Calculated properties

[PBEsol] A15 V₃As (space group #223), +1.5% biaxial strain in (110), no Poisson relaxation (remark: without LO-TO splitting): top zone-centre optical mode = 284 cm-1